MVS run on AmCl3(0001) surface [P63/m, no. 176], 8.2 Å thick finished: electron affinity = 5.23 eV
r²SCAN run on Ba2SH2(10-11) surface [P-3m1, no. 164], 10.2 Å thick finished: electron affinity = 0.45 eV
r2SCAN+D3(BJ) run on Rb2CuAuCl6(100) surface [I4/mmm, no. 139], 14.0 Å thick finished: electron affinity = 5.48 eV
HSE06 run on AcHO2 [P21/m], (100) surface, 17.3 Å film finished: electron affinity = 1.03 eV
r²SCAN run on AgCuF3(100) surface [Pnma, no. 62], 11.1 Å thick (remark: doubtful) finished: electron affinity = 6.07 eV
HSE06 run on CaIrO3(0001) surface [R-3, no. 148], 9.7 Å thick finished: electron affinity = 5.07 eV
HSE06 run on AlOCl, neutral O vacancy in a sheet, 24-atom cell finished: electron affinity = 3.73 eV
PBEsol+SOC run on VPtSe4, sheet (remark: doubtful) finished: electron affinity = 4.72 eV
PBEsol+D3(BJ) run on Li2SrSnSe4(100) surface [I-42m, no. 121], 3.5 Å thick finished: electron affinity = 3.68 eV
GGA-PBEsol run on AgZn2AlSe4(100) surface [I-42m, no. 121], 8.6 Å thick finished: electron affinity = 4.53 eV
r²SCAN run on B3 LiCl(110) surface, 11.5 Å thick finished: electron affinity = 1.26 eV
r²SCAN run on SrSnO3 [Cmcm], (110) surface, 6.1 Å film finished: electron affinity = 3.34 eV
rev-vdW-DF2 run on TiSn3S8 [P2/m, no. 10], 2D slab, number of layers: 1 finished: electron affinity = 6.17 eV
HSE03+SOC run on BiInSe3(100) surface [Pnma, no. 62], 9.8 Å thick finished: electron affinity = 5.04 eV
LDA run on LaAgPb(11-20) surface [P63mc, no. 186], 4.9 Å thick finished: electron affinity = 4.09 eV
HSE06 run on Ba3Pd2Ge4(110) surface [C2/m, no. 12], 4.0 Å thick finished: electron affinity = 2.43 eV
optB86b-vdW run on MgPSe3 [R-3, no. 148], 2D slab, 3 monolayers finished: electron affinity = 3.96 eV
vdW-DF3-opt1 run on In2Ga4Te3S3 [Cm], sheet, 1 layer (remark: doubtful) finished: electron affinity = 4.42 eV
HSE06+D3 run on Hf3Zr2S4Se6 [Cm], sheet, 1 layer finished: electron affinity = 4.93 eV
PBEsol+SOC run on TiVO4(010) surface [P21/m, no. 11], 5.5 Å thick finished: electron affinity = 4.81 eV
LDA run on InSbTe3 [Pnma], sheet, 1 layer finished: electron affinity = 4.45 eV
HSE12 run on RaSr2F6 [I4/mmm], (100) surface, 8.4 Å film finished: electron affinity = 0.70 eV
optB86b-vdW run on SrSeO4(001) surface [I41/a, no. 88], 12.1 Å thick finished: electron affinity = 3.53 eV
vdW-DF2 run on Sn2GeSi(010) surface [P21/m, no. 11], slab thickness 6.4 Å, H-passivated finished: electron affinity = 3.99 eV
HSE06 run on CaZnGe [P63/mmc], (11-20) surface, 8.5 Å film finished: electron affinity = 3.16 eV
LDA run on Sn3GeO8(001) surface [Immm, no. 71], 10.0 Å thick finished: electron affinity = 6.45 eV
HSE06 run on ScInS3, sheet finished: electron affinity = 4.09 eV
HSE06@PBE run on Li2SnO3(100) surface [Cmc21, no. 36], 10.1 Å thick finished: electron affinity = 3.54 eV
BEEF-vdW run on Ga4AlN2As3 [R3m], (11-20) surface, 7.3 Å film finished: electron affinity = 4.17 eV
PBEsol+D3 run on InSbO3 [R-3, no. 148], 2D slab, 2 monolayers finished: electron affinity = 2.29 eV
r²SCAN run on HfTiS2Se2 [P2/m, no. 10], 2D slab, number of layers: 1 finished: electron affinity = 5.59 eV
HSE06 run on MgAl2Se4, 2D slab finished: electron affinity = 3.29 eV